DFT results

## monoclinic LaPTe in P2_1/m, no. 11
r2SCAN+rVV10 results
unscreened Drude plasma energy: 1.76 eV
smallest eigenvalue of the unscreened plasma frequency tensor: 1.14 eV
energy of the lowest-lying plasmon: 14.97 eV
solar absorptance αs (opaque): 64 %
daylight transmission at 10 nm thickness: 43 %
bandwidth of hyperbolic dispersion: 0.00 eV

## tetragonal LiMnSb in P4/nmm, no. 129
r²SCAN results
in-plane electron effective mass m*ab: 0.81 m0
me*[001]: 0.60 m0

## monoclinic LaTiSiO5 in C2/c, no. 15
r2SCAN+U results
electron effective mass: 2.10 m0

## orthorhombic ZnGaCrO4 in Imma, no. 74
r2SCAN+U results
first-order pressure coefficient of the electronic gap: 24.3 meV/GPa
calculated V(dE_g/dV): -4.82 eV
calculated direct-gap volume deformation potential aV: -5.30 eV
fractional change in magnetic moment per fractional change in volume: 0.19
K: 198 GPa

## tetragonal Pd12Au3Sb in P4/mmm, no. 123
r²SCAN results
shortest Pd–Au distance: 2.79 Å
Pd–Pd nearest-neighbor distance: 2.79 Å
shortest Pd–Sb distance: 2.79 Å

## rhombohedral Li4PmHo3Te8 in R-3m, no. 166
r2SCAN+rVV10 shifted to the HSE06 gap results
remark: 4f levels left out
calculated onset energy in excess of the band gap Eg: 1.24 eV
energy at which direct absorption first reaches 10 per micrometre: 2.82 eV
absorption coefficient at 589 nm from direct transitions: 0.13 per μm
η_max of an ideal 0.5 μm thick solar cell (direct transitions only): 7.3 %

## Na2Si2O5 in Pna21
r²SCAN results
average partial charge on sodium by Bader partitioning: 0.89 e
average partial charge on silicon by Bader partitioning: 3.32 e
average partial charge on oxygen by Bader partitioning: -1.68 e

## orthorhombic Y2NiGa3 in Pmm2, no. 25
r²SCAN results
average partial charge on yttrium by Bader partitioning: 1.65 e
average partial charge on nickel by Bader partitioning: -0.95 e
average partial charge on gallium by Bader partitioning: -0.78 e

## WPt6Ag in P4/mmm
r²SCAN results
heat of formation: -0.20 eV atom⁻¹

## trigonal Ca3Au4Zn2In2 in P-3m1, no. 164
r²SCAN results
gold 5d occupation number per atom: 9.8
mean energy of the filled gold 5d states measured from the Fermi level: -4.81 eV
zinc 3d occupation number per atom: 10
mean energy of the filled zinc 3d states measured from the Fermi level: -7.45 eV
indium 5s occupation number per atom: 1.4
mean energy of the filled indium 5s states measured from the Fermi level: -5.21 eV

## trigonal Sr2MgZn6 in P-3m1, no. 164
r²SCAN results
unscreened Drude plasma energy: 5.05 eV
smallest eigenvalue of the unscreened plasma frequency tensor: 4.45 eV
energy of the lowest-lying plasmon: 10.65 eV
Q_LSP (−ε′/ε″) at 633 nm: 1.4
solar absorptance αs (opaque): 23 %
daylight transmission at 10 nm thickness: 31 %

## monoclinic MgMn4Cr2O12 in C2, no. 5
HSE results
size of the largest magnetic moment inside any manganese atomic sphere: 2.69 μ_B
size of the largest magnetic moment inside any chromium atomic sphere: 2.40 μ_B

## cubic Cs3BiO3 in P2_13, no. 198
r2SCAN+rVV10 results
first-order pressure coefficient of the electronic gap: 74.8 meV/GPa
calculated V(dE_g/dV): -1.59 eV
calculated direct-gap volume deformation potential aV: -1.48 eV
K: 21.2 GPa

## orthorhombic Y5In2Ge2 in Cmce, no. 64
r²SCAN results
shortest Y–Ge distance: 2.90 Å
shortest Y–In distance: 3.13 Å

## orthorhombic YPd2Al4 in Pnma, no. 62
r²SCAN results
real dielectric function ε1(633 nm): -3.9
absorptive part ε2 of the complex permittivity for 633 nm light: 14

## tetragonal Cr3RhIr4 in I4/mmm, no. 139
r²SCAN results
Vzz(Rh): -2.92 ×10²¹ V/m²
EFG asymmetry parameter η at the Rh site: 0.00

## Na2LiPuBr6 in R3
HSE results
calculated band gap: 3.40 eV

## cubic Pd4SnSb12 in Im-3, no. 204
r2SCAN+rVV10 results
EFG asymmetry parameter η at the Sb site: 0.97
unsigned quadrupole coupling constant (QCC) of Sb: 100 MHz
highest nuclear quadrupole resonance frequency of antimony: 26.7 MHz

## Sr3Zn4Ge2 in C2/m
r²SCAN results
resistivity × MFP, worst axis: 38.0 ×10⁻¹⁶ Ω m²

## monoclinic Y2PdCu in P2_1/m, no. 11
r²SCAN results
calculated band gap: 0.00 eV

## orthorhombic TiVS2 in Pmma, no. 51
r²SCAN results
reflectance at a wavelength of 450 nm: 34 %
reflectance at a wavelength of 550 nm: 39 %
reflectance at a wavelength of 633 nm: 42 %
reflectance at a wavelength of 650 nm: 42 %

## rhombohedral ordered K0.5Na0.5SnF3 in R3, no. 146
r²SCAN results
shortest Sn–F distance: 2.06 Å
shortest Na–F distance: 2.37 Å
shortest K–F distance: 2.53 Å

## orthorhombic Sc7Sn3C2 in Cmmm, no. 65
r²SCAN results
real dielectric function ε1(633 nm): 8.3
absorptive part ε2 of the complex permittivity for 633 nm light: 18

## monoclinic Li3Sm2DyTe6 in C2/m, no. 12
r2SCAN+rVV10 shifted to the HSE06 gap results
refractive index n for 589 nm light polarised normal to (001): 3.04
index of refraction along b at a wavelength of 589 nm: 3.30
refractive index na at 589 nm: 3.30